Computed values

Formula & Space group & System & Method & Volume [Å3/atom] \\
\hline
Sn2SiGeO8 & Immm, No. 71 & biaxial ε∥ = -0.75%, (001) plane & GGA-PBEsol & 10.2 \\
Hf2ZrTiO8 & I-42m, No. 121 & biaxial ε∥ = +3%, (001) plane & GGA-PBE & 11.6 \\